First-principles data

DFT-r2SCAN gives KTaO3 [Pm-3m] (-4.5% uniaxial strain along [111], other dimensions held) (remark: doubtful) a mh* (harmonic average over directions) of 1.444 m_e.

DFT-r2SCAN gives Ta2O5 [Pmm2] (uniaxial strain ∥ [001]: +1%) a mh* (harmonic average over directions) of 1.829 m_e, a strain energy Es of 1.205 meV per atom and a uniaxial stress σ (positive in tension) of 3.226 GPa.

GFN1-xTB (tight binding) gives SnGeSi4N8 [Pm] (+2.4% [100] uniaxial strain, lateral dimensions fixed) a mh* (harmonic average over directions) of 2.307 m_e, a strain energy Es of 4.820 meV per atom and a uniaxial stress σ (positive in tension) of 5.406 GPa.

RPBE gives a sheet of Ge2TeSe (uniaxial ε = +2% along the shortest lattice translation) a mh* (harmonic average over directions) of 0.235 m_e.

DFT-PBEsol gives GaIn2N3 [I4/mmm] (using the Sc2GaN3 cell parameters) a mh* (harmonic average over directions) of 0.866 m_e, a GH of 142.8 GPa, a Young's modulus (Voigt–Reuss–Hill average) of 364.6 GPa, an elastic tensor component C11 of 468.1 GPa and an elastic tensor component C12 of 164.8 GPa.

DFT-PBE gives ZrSiC2 [Cm] (under 6 GPa) (remark: doubtful: the gap is so narrow that the bands may be inverted) a mh* (harmonic average over directions) of 1.663 m_e.

DFT-PBEsol gives K3TaNb2O9 [Cmmm] (+1% uniaxial strain along [010], other dimensions held) (remark: doubtful) a mh* (harmonic average over directions) of 1.466 m_e.

PBEsol+D3 predicts that ZnMgCa2N2I2 [Cmm2] has a mh* (harmonic average over directions) of 1.860 m_e.

DFT (LDA) gives rock-salt LiCl [Fm-3m] (remark: doubtful) a mh* (harmonic average over directions) of 1.128 m_e.

DFT-PBE gives Cd4S3Te [Amm2] (+3% (010) biaxial strain) a mh* (harmonic average over directions) of 0.191 m_e and a mean in-plane normal stress in the tension-positive convention of 2.223 GPa.

GLLB-SC predicts that GaBN2 [P-62m] (under 1 GPa) (remark: doubtful) has a mh* (harmonic average over directions) of 1.840 m_e.

GLLB-SC predicts that Pb4SSe2Te [Cm] (remark: doubtful) has a mh* (harmonic average over directions) of 0.142 m_e.